| formula | symmetry | case | functional | calculated minimum direct band gap [eV] | expt. |
|---|---|---|---|---|---|
| YWN3 | R3c | - | DFT-HSE06 | 2.635 | - |
| WOBr2I2 | No. 1 | - | DFT (LDA) | 0.379 | - |
| LiBiO3 | R3c | on the lattice of LiNbO3 | RS-DDH | 2.372 | unstrained LiBiO3 (Pccn): optical gap 1.8 eV (diffuse reflectance) |
| cadmium aluminate | No. 11 | - | TASK | 4.247 | - |